BaSr2CaSe4 (space group P2/m)
functional: PET-OMAD-S+D3(BJ) (machine-learned potential)
Hill-averaged shear modulus G$_H$: 28.75 GPa
isotropic Young's modulus in the Voigt–Reuss–Hill (VRH) scheme: 72.14 GPa
Poisson's ratio (Voigt–Reuss–Hill average): 0.255
isotropic aggregate V$_P$: 4.266 km s⁻¹
v$_t$ (polycrystal): 2.448 km s⁻¹
Debye temperature from elastic constants: 263.7 K

tetragonal molybdenum germanide MoGe (space group P4/nmm)
functional: PET-OMAD-S (machine-learned potential)
Hill-averaged shear modulus G$_H$: 112.2 GPa
isotropic Young's modulus in the Voigt–Reuss–Hill (VRH) scheme: 280.7 GPa
elastic modulus C$_{11}$: 275.9 GPa
elastic modulus C$_{12}$: 166.7 GPa
elastic modulus C$_{13}$: 127.1 GPa
elastic modulus C$_{33}$: 293.9 GPa

CsGeSb (space group P3m1)
functional: PET-MAD-S 1.6+D3(BJ) (machine-learned potential)
Hill-averaged shear modulus G$_H$: 16.06 GPa
isotropic Young's modulus in the Voigt–Reuss–Hill (VRH) scheme: 39.63 GPa
elastic modulus C$_{11}$: 46.61 GPa
elastic modulus C$_{12}$: 7.90 GPa
elastic modulus C$_{13}$: 17.92 GPa
elastic modulus C$_{33}$: 43.07 GPa

NaGaSnO4 (space group I-4)
functional: MACE-MPA-0 (machine-learned potential)
Hill-averaged shear modulus G$_H$: 20.64 GPa
isotropic Young's modulus in the Voigt–Reuss–Hill (VRH) scheme: 53.42 GPa
elastic modulus C$_{11}$: 76.42 GPa
elastic modulus C$_{12}$: 26.66 GPa
elastic modulus C$_{13}$: 34.97 GPa
elastic modulus C$_{33}$: 49.25 GPa

cubic sodium yttrium ruthenium hydride NaYRuH$_6$ (space group F$\bar{4}$3m)
functional: DFT-PBEsol
Hill-averaged shear modulus G$_H$: 47.93 GPa
isotropic Young's modulus in the Voigt–Reuss–Hill (VRH) scheme: 117.4 GPa
elastic modulus C$_{11}$: 136.8 GPa
elastic modulus C$_{12}$: 38.36 GPa
elastic modulus C$_{44}$: 47.10 GPa

cubic rubidium strontium cadmium chloride Rb$_2$SrCdCl$_6$ (space group Fm$\bar{3}$m)
functional: optB88-vdW
Hill-averaged shear modulus G$_H$: 11.18 GPa
isotropic Young's modulus in the Voigt–Reuss–Hill (VRH) scheme: 29.69 GPa
elastic modulus C$_{11}$: 58.82 GPa
elastic modulus C$_{12}$: 13.64 GPa
elastic modulus C$_{44}$: 6.69 GPa

tetragonal zinc aluminum hafnium nitride ZnAl$_2$HfN$_4$ (space group I$\bar{4}$2m)
functional: PET-MAD-S 1.6 (machine-learned potential)
Hill-averaged shear modulus G$_H$: 84.65 GPa
isotropic Young's modulus in the Voigt–Reuss–Hill (VRH) scheme: 219.2 GPa
elastic modulus C$_{11}$: 235.2 GPa
elastic modulus C$_{12}$: 144.6 GPa
elastic modulus C$_{13}$: 144.2 GPa
elastic modulus C$_{33}$: 272.4 GPa

OsBiSb (space group Pmn21)
functional: PET-OMat-S+D3(BJ) (machine-learned potential)
Hill-averaged shear modulus G$_H$: 66.22 GPa
isotropic Young's modulus in the Voigt–Reuss–Hill (VRH) scheme: 168.9 GPa
Poisson's ratio (Voigt–Reuss–Hill average): 0.275
isotropic aggregate V$_P$: 4.104 km s⁻¹
v$_t$ (polycrystal): 2.285 km s⁻¹
Debye temperature from elastic constants: 267.4 K

Na2InRhCl6 (space group R3)
functional: PET-OMat-S+D3(BJ) (machine-learned potential)
Hill-averaged shear modulus G$_H$: 9.19 GPa
isotropic Young's modulus in the Voigt–Reuss–Hill (VRH) scheme: 23.60 GPa
elastic modulus C$_{11}$: 39.03 GPa
elastic modulus C$_{12}$: 17.66 GPa
elastic modulus C$_{13}$: 8.25 GPa
elastic modulus C$_{33}$: 25.14 GPa

orthorhombic ordered Al$_{0.5}$Ga$_{0.5}$P$_{0.5}$As$_{0.25}$Sb$_{0.25}$ (space group Pmm2)
functional: HISS
Hill-averaged shear modulus G$_H$: 50.13 GPa
isotropic Young's modulus in the Voigt–Reuss–Hill (VRH) scheme: 124.7 GPa
maximum zone-centre phonon frequency ω$_{max}$ of the modelled cell: 427.4 cm^-1
ΔH$_{mix}$ relative to Ga$_4$P$_2$AsSb (Pmm2) and Al$_4$P$_2$AsSb (Pmm2): 3.480 meV/atom
Poisson's ratio (Voigt–Reuss–Hill average): 0.243
H$_V$ (empirical estimate): 7.569 GPa

tetragonal ordered HgS$_{0.4}$Se$_{0.4}$Te$_{0.2}$ (space group I$\bar{4}$m2)
functional: Stillinger-Weber (force field)
Hill-averaged shear modulus G$_H$: 18.29 GPa
isotropic Young's modulus in the Voigt–Reuss–Hill (VRH) scheme: 49.31 GPa
elastic modulus C$_{11}$: 76.92 GPa
elastic modulus C$_{12}$: 37.38 GPa
elastic modulus C$_{13}$: 46.04 GPa
elastic modulus C$_{33}$: 74.35 GPa

Al4AsTe3 (space group I4/mmm)
functional: SevenNet-0 (machine-learned potential)
Hill-averaged shear modulus G$_H$: 21.24 GPa
isotropic Young's modulus in the Voigt–Reuss–Hill (VRH) scheme: 51.73 GPa
elastic modulus C$_{11}$: 96.38 GPa
elastic modulus C$_{12}$: -2.37 GPa
elastic modulus C$_{13}$: 12.76 GPa
elastic modulus C$_{33}$: 45.39 GPa